Calculated properties

r²SCAN run on MgMoCo in Pm (remark: the magnetic order is undecided) finished: magnetic moment = 0.60 μB/atom
r²SCAN+U+rVV10 run on CrSb2O7 in C2/c (remark: the magnetic order is undecided) finished: magnetic moment = 0.20 μB/atom
r²SCAN run on BaPt3O4 in Pm-3n finished: magnetic moment = 0.00 μB/atom
r²SCAN run on AgAl3O5 in P-62m finished: magnetic moment = 0.00 μB/atom
r²SCAN run on Cu2ZnO2 in P-3m1 (remark: the magnetic order is undecided) finished: magnetic moment = 0.07 μB/atom
GGA-PBEsol run on Sc6AgGaC2 in Fm-3m finished: magnetic moment = 0.17 μB/atom
r²SCAN+rVV10 run on BeAlAsTe in P3m1 finished: magnetic moment = 0.00 μB/atom
r²SCAN0 run on Li3AlF6 in C2/m finished: magnetic moment = 0.00 μB/atom
r²SCAN run on Ca3Y7Co9RuC10 in P2 finished: magnetic moment = 0.00 μB/atom
r²SCAN+U run on Cu2Co3O4 in P2 finished: magnetic moment = 0.00 μB/atom
HSE run on Ag4CdFe2SnO8 in C2/m finished: magnetic moment = 0.00 μB/atom
r²SCAN run on Sr2Mo2O5 in C2/m finished: magnetic moment = 0.00 μB/atom
r²SCAN run on Pd13Cu19 in Fm-3m finished: magnetic moment = 0.00 μB/atom
r²SCAN run on VNi2 in Cmcm finished: magnetic moment = 0.00 μB/atom
r²SCAN+rVV10 run on Sn2SiO4 in R-3 finished: magnetic moment = 0.00 μB/atom
r²SCAN+U run on ZnFe2F8 in P-4 finished: magnetic moment = 0.00 μB/atom
r²SCAN run on Hf2Mn3Ge in R-3m finished: magnetic moment = 0.27 μB/atom
r²SCAN+U run on ZrTi2O6 in Pbcn finished: magnetic moment = 0.00 μB/atom
r²SCAN run on Ba3HfO5 in P2_1/m finished: magnetic moment = 0.00 μB/atom
r²SCAN run on Cd2BeO3 in C2/c finished: magnetic moment = 0.00 μB/atom
r²SCAN run on ordered Sn0.7Ge0.3 in I4/mmm finished: magnetic moment = 0.00 μB/atom
r²SCAN+rVV10 run on YMoB4 in Pbam finished: magnetic moment = 0.00 μB/atom
r²SCAN run on SnSi6 in P-1 finished: magnetic moment = 0.00 μB/atom
r²SCAN+U run on SrFe2SiO5 in Cc (remark: the magnetic order is undecided) finished: magnetic moment = 0.00 μB/atom